{"compound": "MgCdSn2As4", "space_group": "I-4", "system": "Au substituting for Cd, 1 in 8", "method": "r²SCAN", "theoretical widest gap near the Fermi level [eV]": 0.326, "theoretical gap between filled and empty levels [eV]": 0.000}
{"compound": "VW2Ta5C8", "space_group": "Cm, monoclinic", "system": "Va_C^× (next to 6 Ta), 48-atom cell", "method": "r²SCAN", "density of states within about 0.4 eV of the Fermi level [states/eV per atom]": 0.355}
{"compound": "PtRhGe", "space_group": "F-43m, cubic", "system": "(110) surface plane, 8.1 Å film", "method": "HSE", "theoretical band gap [eV]": 0.0}
{"compound": "SnRh2Mg4Ge", "space_group": "P-6m2, hexagonal", "system": "(11-20) surface plane, 6.6 Å film", "method": "GGA-PBEsol", "theoretical band gap [eV]": 0.0}